{"compound": "Si-Si back-bond oxidation of edge SiH2-Si on an H-saturated Si10 cluster mimicking a (100) silicon face, by H2O2 and HF in water", "system": "concerted oxidation pathway, 3 extra explicit waters, 1 mol L⁻¹ pre-associated etchant", "method": "PBE0-D3(BJ)/SMD//B3LYP-D4", "remark": "this method missed its lab check; the change with temperature is unreliable", "per-bond log10 TST rate (rate in s⁻¹) for 1 M preassociated etchant at T = 80 °C": -5.3}
{"compound": "two-HF pathway for Ti–O cleavage in the Ti(OH)3-OTi(OH)3 model of TiO2 in aqueous solution", "system": "pathway with the new ligand coordinating to the metal first, 3 additional explicit waters, preformed etchant complex at 1 mol/L", "method": "PBE0-D3(BJ)/SMD//B3LYP-D4", "remark": "this method missed its lab check; the change with temperature is unreliable; the metal has fewer neighbors than in many solids, so may react far more easily than its film; the metal may hold too few waters; ωB97M-V's barriers on metals are below measured ones; forms with a further bridge, which can be much lower, were left out", "per-bond log10 TST rate (rate in s⁻¹) for 1 M preassociated etchant at T = 80 °C": 5.7}
{"compound": "aqueous Ge–Si hydrolysis (cluster: GeH3-SiH3, model for: SiGe, reagent: H2O, assisting species: NH3)", "system": "microsolvated by 3 additional H2O, c(etchant) = 1 mol/L, direct path without an adduct", "method": "ωB97M-V/C-PCM//B3LYP-D4", "remark": "this method missed its lab check; the change with temperature is unreliable; rough, as its top isn't a saddle; ωB97M-V's barriers for Ge and SiGe are far above those from measured etch rates", "log₁₀(k_TST/s⁻¹) per bond (80 °C, [etchant] = 1 M)": -11.7}
{"compound": "Si–Br bond-breaking reaction of Si(SiH3)3–Br, a cluster model for Si following halogen-based etching, with HF2⁻(aq)", "system": "1 further explicit water, etchant at 1 mol/L, associative path", "method": "LC-ωPBE-D3(BJ)/SMD//B3LYP-D4", "remark": "this method missed its lab check; the change with temperature is unreliable; rough, as its top isn't a saddle; with so few waters the barrier may be far off", "log₁₀(k_TST/s⁻¹) per bond (80 °C, [etchant] = 1 M)": 6.4}